Calculated properties

cuprite cuprous oxide, neutral oxygen self-interstitial, 24-site supercell
functional: BLYP
remark: doubtful: the moment doesn't fit the electron count, so bands are partly filled on this k-mesh
net spin moment of the cell: 1.809 μB
largest spin moment on one atom: 0.353 μB

In2PAs in P-4m2, neutral As interstitial, 32-atom cell
functional: DFT-PBE
net spin moment of the cell: 0.926 μB
largest spin moment on one atom: 0.159 μB

Tl3VSe4 in #217, arsenic substituting for selenium, 6.25% As doping
functional: DFT (LDA)
net spin moment of the cell: 0.981 μB
largest spin moment on one atom: 0.347 μB

CeOS in #156, neutral oxygen vacancy (site 2 of 3), 36-site supercell
functional: DFT-PBEsol
net spin moment of the cell: 2 μB
largest spin moment on one atom: 0.334 μB